Computed values

At the PET-OMat-S (machine-learned potential) level, Cu6SnSb (space group Fm-3m) shows a shear modulus (Hill average) of 27.52 GPa, a Young's modulus (Hill average) of 76.04 GPa, an elastic constant C11 of 143.5 GPa, an elastic constant C12 of 88.93 GPa, an elastic constant C44 of 27.66 GPa and a Poisson's ratio (Hill average) of 0.382. According to HSE, magnesium sulfide (space group P3m1) has a calculated band gap of 4.5 eV. At the SOGGA level, InGaAlSb3 (space group Cm) shows an energy of mixing from Ga2AlSb3 and In2AlSb3 in the Cm structure of 4.082 meV/atom. At the GGA-PBEsol level, Ca2RhAgN (space group P4/mmm) shows a resistivity times mean free path, ρλ (in the basal plane) of 35.94 10⁻¹⁶ Ω m², a resistivity times mean free path, ρλ (along c) of 6.764 10⁻¹⁶ Ω m², a Poisson's ratio (Hill average) of 0.274, a longitudinal speed of sound in a polycrystal of 5.118 km/s, a transverse speed of sound in a polycrystal of 2.855 km/s and an elastic Debye temperature of 356.9 K. At the GGA-PBEsol level, Mg4GeSe5 (space group I4/m) (+1.5% biaxial strain in (001), no Poisson relaxation) (remark: without LO-TO splitting) shows a highest zone-center phonon of 214 cm-1. At the r²SCAN level, Cu2ZnSnS4 (space group I-4) shows a lowest optical phonon at the zone centre (negative if imaginary) of 77.14 cm⁻¹. At the GGA-PBEsol level, Hf2MnAu (space group P4/mmm) (lattice fixed to that of Hf2MoAu) (remark: without LO-TO splitting) shows a highest zone-center phonon of 202 cm-1. At the GGA-PBEsol level, Zr8Pd (space group I4/mmm) (lattice fixed to that of Ta8Pd) (remark: without LO-TO splitting) shows a highest zone-center phonon of 231 cm-1.